Calculated properties

SSnTaTe<sub>3</sub> (P3m1, #156) was studied in PET-OMAD-S (machine-learned potential) (remark: doubtful: it includes the strain energy of another functional's geometry), where its E<sub>f</sub> equals -0.28 eV atom⁻¹.